- Ta2MoCo8Ni [P3m1]: EAM (force field) bulk modulus B0 179 GPa
- B4P3As [Amm2], on the lattice of B4P3Sb: SevenNet-l3i5 (machine-learned potential) bulk modulus B0 118 GPa